TaWSi (#62) by DFT (r2SCAN) → permittivity at 633 nm (ε1) 2.4, permittivity at 633 nm (ε2) 21
Mg14AlBi (#38) by DFT (r2SCAN) → permittivity at 633 nm (ε1) -31, permittivity at 633 nm (ε2) 14
Ta4V2Si5 (#72) by DFT (r2SCAN) → permittivity at 633 nm (ε1) 2.5, permittivity at 633 nm (ε2) 19
Nb5VMo6 (#71) by DFT (r2SCAN) → permittivity at 633 nm (ε1) -2.3, permittivity at 633 nm (ε2) 22
ScHfIrPt (#216) by DFT (r2SCAN) → permittivity at 633 nm (ε1) -8.2, permittivity at 633 nm (ε2) 6.4
Ta4SiC2P (#187) by DFT (r2SCAN) → permittivity at 633 nm (ε1) 2.2, permittivity at 633 nm (ε2) 25
La2Pd4CuAs3 (#115) by DFT (r2SCAN) → permittivity at 633 nm (ε1) 2.4, permittivity at 633 nm (ε2) 13
Hf3Ir2Zn (#65) by DFT (r2SCAN) → permittivity at 633 nm (ε1) -0.86, permittivity at 633 nm (ε2) 22
CaPt2Zn2 (#139) by DFT (r2SCAN) → permittivity at 633 nm (ε1) -10, permittivity at 633 nm (ε2) 17
Bi3Te2Se2 (#12) by r2SCAN+rVV10 → permittivity at 633 nm (ε1) 21, permittivity at 633 nm (ε2) 22
LaCoNi2 (#166) by DFT (r2SCAN) → permittivity at 633 nm (ε1) -1.4, permittivity at 633 nm (ε2) 22
La3Ni2Sn2 (#71) by DFT (r2SCAN) → permittivity at 633 nm (ε1) 1.9, permittivity at 633 nm (ε2) 14
Pt3AuO6 (Cmmm) by DFT (r2SCAN) → permittivity at 633 nm (ε1) 11, permittivity at 633 nm (ε2) 13
La3Cu2Al2 (#71) by DFT (r2SCAN) → permittivity at 633 nm (ε1) -6.3, permittivity at 633 nm (ε2) 17
Ba6Bi2NF (#225) by r2SCAN+rVV10 → permittivity at 633 nm (ε1) 6.5, permittivity at 633 nm (ε2) 1.5
Ta3AsS3 (#176) by DFT (r2SCAN) → permittivity at 633 nm (ε1) 8.3, permittivity at 633 nm (ε2) 11
MgRh2Sn (#225) by DFT (r2SCAN) → permittivity at 633 nm (ε1) 2.5, permittivity at 633 nm (ε2) 16
Y4Ag3Ga (R-3m) by DFT (r2SCAN) → permittivity at 633 nm (ε1) -0.77, permittivity at 633 nm (ε2) 11
BaRu2Ge2B (#123) by DFT (r2SCAN) → permittivity at 633 nm (ε1) 1.4, permittivity at 633 nm (ε2) 14
Ca2MgPt4Zn3 (#115) by DFT (r2SCAN) → permittivity at 633 nm (ε1) -7.7, permittivity at 633 nm (ε2) 19
Y2Pt2In (#65) by DFT (r2SCAN) → permittivity at 633 nm (ε1) -1.7, permittivity at 633 nm (ε2) 15
full-Heusler Ru2VGe by DFT (r2SCAN) → permittivity at 633 nm (ε1) 32, permittivity at 633 nm (ε2) 24
PdPtCuGa (#216) by DFT (r2SCAN) → permittivity at 633 nm (ε1) -6.7, permittivity at 633 nm (ε2) 13
Zr5NbZn4 (P4/mmm) by DFT (r2SCAN) → permittivity at 633 nm (ε1) 4.3, permittivity at 633 nm (ε2) 22
La4RhPd3 (#25) by DFT (r2SCAN) → permittivity at 633 nm (ε1) 0.48, permittivity at 633 nm (ε2) 19
Rh4Pt4In (I4/mmm) by DFT (r2SCAN) → permittivity at 633 nm (ε1) -18, permittivity at 633 nm (ε2) 26
UFeSi (#62) by DFT (r2SCAN) → permittivity at 633 nm (ε1) 0.88, permittivity at 633 nm (ε2) 24
Hf2O (#58) by DFT (r2SCAN) → permittivity at 633 nm (ε1) 5.7, permittivity at 633 nm (ε2) 14
Y2NiGa8 (#123) by DFT (r2SCAN) → permittivity at 633 nm (ε1) -5.9, permittivity at 633 nm (ε2) 30
MgZrNi (Cmcm) by DFT (r2SCAN) → permittivity at 633 nm (ε1) -7.5, permittivity at 633 nm (ε2) 21
SrNiIn3 (#107) by DFT (r2SCAN) → permittivity at 633 nm (ε1) -5.4, permittivity at 633 nm (ε2) 14
RhAu2Zn5 (#139) by DFT (r2SCAN) → permittivity at 633 nm (ε1) -8.7, permittivity at 633 nm (ε2) 15